Calculated properties

1T-VTe2 (space group P-3m1), sheet, 1 layer
functional: PET-OMat-S (machine-learned potential)
remark: doubtful: it includes the strain energy of another functional's geometry
formation energy: -0.32 eV per atom

monoclinic InGaAl4N6 (space group Cm)
functional: PBE+D3
formation energy: -1.06 eV per atom

CsRbHfF6 (space group P3m1)
functional: PET-MAD-S 1.6 (machine-learned potential)
formation energy: -3.72 eV per atom

cubic Cs2HfCl6 (space group Fm-3m)
functional: PET-MAD-S 1.6 (machine-learned potential)
formation energy: -2.35 eV per atom